DFT results

Al1 Cu2 Ir1 (R3m), at 7.5 GPa
functional: r²SCAN+rVV10
DOS near E_F (about ±0.2 eV): 0.415 states/eV per atom

strontium disilicide (SrSi₂) (I4/mmm)
functional: PBE
C44: -13.48 GPa

Cs1 F4 Lu1 (R3̄m)
functional: PET-MAD-S 1.6 (machine-learned potential)
ΔH_f: -3.92 eV/atom

Si8 Ta1 W2 Zr1 (C222)
functional: r²SCAN+rVV10
remark: doubtful: it includes the strain energy of another functional's geometry
ΔH_f: -0.32 eV/atom